Computed values

According to r²SCAN+rVV10 with HSE06 band edges, substitutional chlorine on the bromine site (Cl$_\text{Br}$) in rhombohedral IrTe$_6$Br$_3$ (R$\bar{3}$c) (chemical potentials set by the host's decomposition products) has a formation energy with Fermi level in mid gap of 0.10 eV.